According to transition-state theory on rev-vdW-DF2//r2SCAN+rVV10, the reaction Ru(EtCp)(dmpd) → Ru(dmpd)* + EtCp* (Ru(EtCp)(dmpd) = (2,4-dimethylpentadienyl)(ethylcyclopentadienyl)ruthenium) on bare W(110) (1.13 nm² cell, gas at 10 Pa) (remark: this method missed its lab check on sticking probabilities; a higher saddle may lie on the way; crowded by its periodic images; the saddle may be that of another motion) has a log10 of the reverse rate constant in s⁻¹ (250 °C) of -1.1 and a log10 of the reaction probability per collision (250 °C) of 0.0.